DFT results

crystal & case & theory & DOS within ~0.2 eV of E_F [states/eV per atom] \\
\hline
ScZr2Fe & (001) film, about 8 Å thick (on the ordered crystal's own axes) & SOGGA & 1.407 \\